Calculated properties

When V4WFe5 in No. 123 is calculated with r²SCAN, the W atomic magnetic moment μ(W) is -0.07 μ_B.